{"formula": "Ag1 Th1 Zn1(0001) surface", "sg": "P63/mmc, hexagonal", "xc": "r²SCAN", "surface energy γ [J m-2]": 1.27}
{"formula": "B6 N4 O3(0001) surface", "sg": "P-62m, hexagonal", "xc": "r²SCAN", "surface energy γ [J m-2]": 0.05}
{"formula": "ordered Sn0.025Ge0.625Si0.35(111) surface", "sg": "P-4, tetragonal", "xc": "r²SCAN", "surface energy γ [J m-2]": 1.25}
{"formula": "Se1 W1(21-30) surface", "sg": "P63/m, hexagonal", "xc": "r²SCAN", "surface energy γ [J m-2]": 0.05}
{"formula": "MoS3", "sg": "P21/m", "case": "(20-1) surface", "xc": "r2SCAN+rVV10", "surface energy γ [J m-2]": 0.23}
{"formula": "monoclinic AgSbS2(102) surface", "sg": "C2/c, monoclinic", "xc": "r2SCAN+rVV10", "surface energy γ [J m-2]": 0.43}
{"formula": "ordered Cu2Cd0.5Zn0.5GeO4(110) surface", "sg": "P1, triclinic", "xc": "r²SCAN", "remark": "may be polar", "surface energy γ [J m-2]": 0.67}
{"formula": "N24 Ta7 Ti9(40-41) surface", "sg": "R-3, rhombohedral", "xc": "r²SCAN", "surface energy γ [J m-2]": 1.23}